- Ca3LaNi8 (space group R3m), neutral Ca vacancy (next to 1 Ca, 3 La and 12 Ni), 36-atom cell: r²SCAN avg. 1NN radial relaxation around the defect (+ outward, − inward) -0.058 Å, maximum atomic displacement in the host lattice 0.572 Å
- YTi2Co2 (space group I4/mmm, tetragonal): SevenNet-0 (machine-learned potential) (remark: doubtful: it relaxed to a cell whose proportions differ from the given one's by over 8%) frequency of the lowest Γ-point optical mode (negative values denote imaginary frequencies) 116.2 cm⁻¹
- Ru4Co4Si3Ge (space group Pm): r²SCAN computed band-gap energy 0.00 eV
- Ca6IrAg5 (space group C2/m, monoclinic), Cd dopant on an Ag site (next to 8 Ca), substituted fraction x = 1/15: r²SCAN density of electronic states g(E) within roughly 0.4 eV on either side of the Fermi level 0.574 states/eV per atom